{"compound": "film of RuGa on H-terminated diamond(110)", "method": "r²SCAN with HSE06 band edges", "remark": "this method failed its lab check", "Schottky barrier Φ_n [eV]": 4.89, "Schottky barrier Φ_p [eV]": 0.40}